Computed values

We ran r²SCAN+rVV10 on a Cl atom (bonded to 3 Ir of the surface) of reacted WCl6 (split into Cl5W (on Ir) and Cl (on Ir)) on clean Ir(111) surface (areal coverage of 0.98 per square nanometer) (remark: other products may be lower) and found that its min. Cl-Ir bond length (to surface) is 2.47 Å, its length of the longest bond from chlorine to surface iridium is 2.52 Å and its vertical position with respect to the top non-H surface atom prior to adsorption is 1.9 Å.